Calculated properties

1. Se (selenium) in C222_1, [010] axis strained uniaxially by -3%: HSE06+D3(BJ) calculated band gap 1.64 eV; vs experiment: unstrained Se (P3121): band gap 1.8 eV (0 K)
2. ilmenite-type zinc metatitanate, R-3-ordered, unlike-pair fraction 25%: HSE calculated band gap 4.83 eV; vs experiment: ZnTiO3 (R-3): band gap 3.06 eV